Computed values

HSE06-D3(BJ)//r2SCAN+rVV10 predicts that the reaction GeH4(g) → GeH3* + H* (dissociative adsorption) at two neighbouring top atoms (bare Si and bare Si) on otherwise H-covered Si(111) (1.15 nm² cell) (remark: r2SCAN+rVV10 missed its lab check on barriers) has an Ea from the adsorbed state of 0.11 eV, an apparent activation energy (TS relative to the separated reactants) of -0.15 eV and a reverse reaction barrier of 2.61 eV.

ωB97M-V//r2SCAN+rVV10 predicts that the reaction O-SiH(NMe2)2* + N2O → O-Si(NMe2)2(OH)* + N2 (oxidant's insertion; following O-H* + SiH(NMe2)3 → O-SiH(NMe2)2* + HNMe2; the grafted Si is bonded to one O of the surface) on α-cristobalite SiO2(101) with 4.9 single silanols per nm² (1.63 nm² cell) (remark: not checked against measurements) has an Ea from the adsorbed state of 2.29 eV, an apparent activation energy (TS relative to the separated reactants) of 1.93 eV, an activation energy of the reverse reaction starting from the adsorbed products of 6.72 eV and an overall reaction barrier, maximum energy rise from any state to a subsequent state, including product desorption of 2.29 eV.